{"formula": "Ba6IrPdAg2", "sg": "R3", "xc": "DFT-r2SCAN", "remark": "metallic, and in good metals electrons carry most of the heat", "bulk over shear modulus": 2.88, "longitudinal sound speed [km/s]": 2.44, "transverse sound speed [km/s]": 1.19, "mean sound speed [km/s]": 1.34, "Debye temperature [K]": 114, "minimum lattice thermal conductivity [W/(m K)]": 0.22}
{"formula": "Ti5CO2N2", "sg": "R-3m", "xc": "DFT-r2SCAN", "width of hyperbolic range [eV]": 0.00, "mean interband ε2 from 800 to 2500 nm": 28}
{"formula": "KNaNpCl6", "sg": "P-31c", "xc": "DFT-HSE06", "calculated band gap [eV]": 3.70}
{"formula": "CaPdAl", "sg": "Imma", "xc": "DFT-r2SCAN", "quadrupole coupling size (Pd) [MHz]": 91.9, "highest NQR line (Pd) [MHz]": 24.8, "field gradient Vzz (Al) [×10²¹ V/m²]": 0.45, "field gradient's asymmetry (Al)": 0.93, "quadrupole coupling size (Al) [MHz]": 1.61, "highest NQR line (Al) [MHz]": 0.431}
{"formula": "SrCa(SO4)2", "sg": "P-3m1", "xc": "r2SCAN shifted to the HSE06 gap", "onset of direct absorption at 1 per μm [eV]": 7.52, "calculated onset above band gap [eV]": 0.37, "onset of direct absorption at 10 per μm [eV]": 8.86, "direct absorption at 589 nm [per μm]": 0.00, "efficiency of an ideal solar cell 0.5 μm thick by direct absorption [%]": 0.0}
{"formula": "Li2CuF5", "sg": "C2/c", "xc": "DFT-r2SCAN", "largest spin moment within a sphere [μB]": 1.20, "best other order less best altermagnet [meV per magnetic atom]": -0.6}
{"formula": "KGaCl4", "sg": "Pnna", "xc": "r2SCAN + SOC", "valence spin splitting [meV]": 0.00, "valence spin splitting coefficient α [eV Å]": 0.00, "conduction spin splitting [meV]": 0.00, "conduction spin splitting coefficient α [eV Å]": 0.00}
{"formula": "BiAuF8", "sg": "P21/m", "xc": "r2SCAN+rVV10", "volume [Å³/atom]": 14.0}